Calculated properties

Calculations on the reaction CH2CC(O)O* → CHCC(O)O* + H* on Ir(100) with r2SCAN+rVV10//rev-vdW-DF2 (remark: the same calculation in rev-vdW-DF2 missed its lab check) yield an activation barrier from the adsorbed reactant of 0.44 eV.